{"formula": "PNbO4", "sg": "#33", "xc": "SevenNet-0 (machine-learned potential)", "formation enthalpy [eV per atom]": -2.09}
{"formula": "Ti3HfCN3", "sg": "P4/mmm", "case": "S substituting for N (next to 6 Ti), 1 in 12", "xc": "PBE", "electronic density of states near the Fermi level (within about 0.4 eV) [states/eV per atom]": 0.380}
{"formula": "Rh-Co compound RhCo2", "sg": "#187", "case": "Au substitutional on Co (Au_Co) (site 3 of 5), 4.17% Au doping", "xc": "SCAN", "electronic density of states near the Fermi level (within about 0.4 eV) [states/eV per atom]": 0.864, "spin polarization around the Fermi energy [%]": -53.75, "net magnetic moment of the simulation cell (spin only) [Bohr magnetons]": 51.17, "maximum atom-resolved spin moment [Bohr magnetons]": 2.128}
{"formula": "α-tin monoxide", "case": "In substitutional on Sn (In_Sn), substituted fraction x = 1/16", "xc": "r2SCAN+D3(BJ)", "lattice parameter along the a axis [Å]": 3.779, "c-axis lattice parameter [Å]": 4.739, "average of the 4 shortest interatomic distances from the doping site [Å]": 2.324, "relative change in volume per atom [%]": -1.605}